First-principles data

Q: What does HSE06 give for Ca4Ir2InGaN2 (I4/mmm) (remark: doubtful: the cell and its end members may not have kept one structure)?
A: The energy of mixing ΔE_mix (reference states: Ca2IrInN and Ca2IrGaN, both in space group P4/mmm) is 2.299 meV/atom.